rev-vdW-DF2 run on α-cristobalite SiO2(101) with 4.9 single silanols per nm², band of the C-C stretch of CH3 bonded to C (mixed with the rock of CH3 bonded to C; the higher in wavenumber of 2 such; 3 modes per cell) at the reacting site after the step O-H* + Hf(OiPr)4 → O-Hf(OiPr)3* + iPrOH, 1.6 nm² cell (remark: such values missed their lab check in r2SCAN+rVV10; the product may have lower forms) finished: ω_harm (intensity-weighted mean) = 1124 1/cm